First-principles data

NiRhMnGe (space group F-43m, #216), fixed MnRhNiSn cell; r2SCAN; DOS near EF (about ±0.2 eV): 0.747 states/eV per atom; mean Fermi speed: 3.522 10⁵ m/s; spin polarization near the Fermi level: -41.42 %; highest spin moment of any atom: 4.023 μB